Computed values

scalar-relativistic PBE0 run on isolated neutral Ga–Pb atom pair, head-on impact, CM-frame energies, lowest electronic state obtained (remark: not checked against measurements) finished: turning-point distance for a collision energy of 300 eV = 0.928 Å, turning-point distance for a collision energy of 1000 eV = 0.685 Å, turning-point distance for a collision energy of 3000 eV = 0.504 Å
scalar-relativistic Hartree-Fock run on isolated neutral Ti–Pb atom pair, head-on impact, CM-frame energies, lowest electronic state obtained (remark: not checked against measurements) finished: turning-point distance for a collision energy of 300 eV = 0.899 Å, turning-point distance for a collision energy of 1000 eV = 0.653 Å, turning-point distance for a collision energy of 3000 eV = 0.4642 Å
scalar-relativistic LDA run on an isolated pair of neutral Sr and Sb atoms, lowest electronic state found, head-on collision, by centre-of-mass energy (remark: not checked against measurements) finished: turning-point distance for a collision energy of 1 eV = 2.211 Å, turning-point distance for a collision energy of 3 eV = 2.069 Å, turning-point distance for a collision energy of 10 eV = 1.820 Å, turning-point distance for a collision energy of 30 eV = 1.541 Å, turning-point distance for a collision energy of 100 eV = 1.223 Å, turning-point distance for a collision energy of 300 eV = 0.945 Å
scalar-relativistic LDA run on isolated neutral F–Hf atom pair, head-on impact, CM-frame energies, lowest electronic state obtained (remark: not checked against measurements; lacks spin-orbit coupling, which matters here) finished: turning-point distance for a collision energy of 1 eV = 1.350 Å, turning-point distance for a collision energy of 3 eV = 1.318 Å, turning-point distance for a collision energy of 10 eV = 1.233 Å, turning-point distance for a collision energy of 30 eV = 1.091 Å, turning-point distance for a collision energy of 100 eV = 0.881 Å
scalar-relativistic CCSD(T) run on isolated neutral Cl–Fe atom pair, head-on impact, CM-frame energies, lowest electronic state obtained (remark: not checked against measurements; less sure, as one determinant describes the pair poorly) finished: turning-point distance for a collision energy of 1 eV = 1.599 Å, turning-point distance for a collision energy of 3 eV = 1.521 Å
scalar-relativistic Hartree-Fock run on an isolated pair of neutral Br and Pd atoms, lowest electronic state found, head-on collision, by centre-of-mass energy (remark: not checked against measurements) finished: turning-point distance for a collision energy of 1 eV = 1.912 Å, turning-point distance for a collision energy of 3 eV = 1.816 Å, turning-point distance for a collision energy of 10 eV = 1.621 Å, turning-point distance for a collision energy of 30 eV = 1.392 Å, turning-point distance for a collision energy of 100 eV = 1.127 Å, turning-point distance for a collision energy of 300 eV = 0.899 Å
scalar-relativistic ωB97M-V run on isolated neutral Si–Mo atom pair, head-on impact, CM-frame energies, lowest electronic state obtained (remark: not checked against measurements) finished: turning-point distance for a collision energy of 1 eV = 1.744 Å, turning-point distance for a collision energy of 3 eV = 1.656 Å, turning-point distance for a collision energy of 10 eV = 1.485 Å, turning-point distance for a collision energy of 30 eV = 1.271 Å, turning-point distance for a collision energy of 100 eV = 1.009 Å, turning-point distance for a collision energy of 300 eV = 0.760 Å
scalar-relativistic PBE0 run on isolated neutral Cl–Nb atom pair, head-on impact, CM-frame energies, lowest electronic state obtained (remark: not checked against measurements) finished: turning-point distance for a collision energy of 1 eV = 1.720 Å, turning-point distance for a collision energy of 3 eV = 1.657 Å, turning-point distance for a collision energy of 10 eV = 1.511 Å, turning-point distance for a collision energy of 30 eV = 1.306 Å, turning-point distance for a collision energy of 100 eV = 1.038 Å, turning-point distance for a collision energy of 300 eV = 0.794 Å